Simulation summary

Crystal, Symmetry, Theory, "Theoretical direct gap Eg,dir [eV]", lab value
SnO2, P42/nmc, GW (G0W0 from PBE), 1.924, "SnO2 (tetragonal, P42/mnm): band gap 3.6 eV"